Calculated properties

Task: estimate the HSE06+D3 result for a two-dimensional crystal of ScAgP2Se6 in P-31c (2 ML).
Answer: calculated bandgap energy 2.66 eV

Q: What does optPBE-vdW give for the neutral Pt_{Hf} defect in Hf2Pt9Bi in P4/mmm (24-atom cell, chemical potentials of the pure elements) (remark: doubtful: it includes the strain energy of another functional's geometry)?
A: The formation energy E_f is 4.17 eV.

Task: estimate the PBEsol result for the neutral V_{Sc} defect in Sc2AgGa in Fm-3m (32 atoms per supercell).
Answer: density of states within about 0.4 eV of the Fermi energy 0.825 states/eV per atom

Task: estimate the r2SCAN result for Sr2PtCuAl4 in Pm.
Answer: density of states within about 0.4 eV of the Fermi energy 0.411 states/eV per atom

Task: estimate the HISS result for the (001) surface of Ti3B3N in Cmcm (6.0 Å film).
Answer: workfunction 3.91 eV

Q: What does r2SCAN+SOC give for an Y4Ir2Pd(10-11) slab in R-3m (t_film = 8.2 Å)?
A: The density of states within about 0.2 eV of the Fermi energy is 0.783 states/eV per atom.

Q: What does HSE06 give for a TiAl12(001) slab in Im-3 (t_film = 11.4 Å)?
A: The calculated bandgap energy is 0.00 eV.

Q: What does r2SCAN give for a Mg2Pd3Sn2(11-20) slab in R3m (t_film = 11.2 Å) (remark: doubtful)?
A: The density of states within about 0.2 eV of the Fermi energy is 0.447 states/eV per atom.

Task: estimate the r2SCAN result for a RuRhTe4(010) slab in P21/c (t_film = 12.8 Å).
Answer: average nearest-neighbor distance ⟨dNN⟩ 2.614 angstrom, slab thickness between the outermost nuclei 11.35 angstrom and shortest interatomic distance d_min 2.516 angstrom

Q: What does r2SCAN give for MgScIrNi in F-43m?
A: The enthalpy of formation is -0.59 eV per atom.

Task: estimate the HSE06 result for V substituting for Ni in BaNiO3 in P63mc (1 in 6).
Answer: calculated occupied-unoccupied gap 1.533 eV, net spin magnetisation per cell 1 μ_B and highest spin magnetic moment among all atomic sites 0.846 μ_B

Q: What does r2SCAN+D4 give for the In_{Hg} defect in Cu2HgI4 in P-42m (1 of 4 replaced)?
A: The net spin magnetisation per cell is 0.926 μ_B and the highest spin magnetic moment among all atomic sites is 0.228 μ_B.